Nb5ZrN6 (space group R32), neutral Nb_Zr defect, 48-atom simulation cell | DFT (PBEsol) | D(E) averaged from about 0.4 eV below to about 0.4 eV above E_F: 0.279 states/eV per atom
AlCa3O (space group Pm-3m), Zn_Ca defect, 1 in every 24 substituted | DFT (PBEsol) (remark: doubtful) | substitution energy: 1.8 eV
(001)-oriented alpha-PbCl2-type manganous fluoride surface, 3.4 Å thin film | HSEsol (remark: not the ground state) | largest on-site spin moment: 4.414 Bohr magnetons
La2Y4Sn3O2 (space group I4/mmm), neutral Y-on-Sn antisite (9-fold site), 33-atom cell | r2SCAN meta-GGA | mean radial displacement of the defect's first coordination shell (positive outward): 0.006 Å | maximum host-atom displacement: 0.094 Å
Ti5Rh3 (space group Im-3m) | HSE06 hybrid DFT | D(E) averaged from about 0.4 eV below to about 0.4 eV above E_F: 0.855 states/eV per atom
(100)-oriented SnNbY surface (space group P4/nmm), 8.3 Å thin film | rev-vdW-DF2 (remark: doubtful) | D(E) averaged from about 0.2 eV below to about 0.2 eV above E_F: 0.826 states/eV per atom
Al5Cu2Co2Ir (space group C2/m) | r2SCAN meta-GGA | lattice parameter a: 11.96 Å | length of lattice vector b: 3.977 Å | c-axis lattice parameter: 6.652 Å | mass density: 7.083 g cm⁻³ | average nearest-neighbor distance: 2.435 Å | conventional unit cell angle β: 122.0 degrees
Ga7AlSiAs7 (space group P1), close pair | PBEsol+D3(BJ) (remark: doubtful: it includes the strain energy of another functional's geometry) | energy of the pair relative to the two isolated defects: -0.003 eV
NiRh4Si2 (space group R-3m), neutral V_Rh defect (5-fold site), 28-atom host supercell, chemical potentials taken from the elemental phases | r2SCAN+rVV10 | defect formation energy: 0.5 eV
W2Se3Te (space group P2/m) | DSH | calculated max. energy gap near E_F: 1.373 eV | calculated energy gap between occupied and unoccupied states: 1.373 eV
palmierite-type Ba3Nb2O8 (space group R-3m), Ge substituting for O (2-fold site), 1 in 32 | DFT (PBEsol) | total magnetic moment per cell: 2 Bohr magnetons | largest on-site spin moment: 0.582 Bohr magnetons
SnPdAuAg (space group F-43m) | r2SCAN meta-GGA | heat of formation: -0.2 eV per atom